Computed values

With rev-vdW-DF2, we obtain for the dissociation of adsorbed ZnCl into adsorbed Zn and Cl on Cu(111) a d(Zn–Cl) at the transition state for the bond being cleaved of 2.55 Å, an imaginary frequency of the transition state (magnitude, rigid slab) of 39 cm^-1, a net atomic Bader charges summed over the adsorbate in the transition state of -0.21 e and a ZPE correction to E$_a$,fwd of -0.01 eV.
Calculations on the reaction ZnCl* → Zn* + Cl* on Ir(111) with rev-vdW-DF2 yield a d(Zn–Cl) at the transition state for the bond being cleaved of 3.80 Å, an imaginary frequency of the transition state (magnitude, rigid slab) of 55 cm^-1, a net atomic Bader charges summed over the adsorbate in the transition state of 0.03 e and a ZPE correction to E$_a$,fwd of -0.01 eV.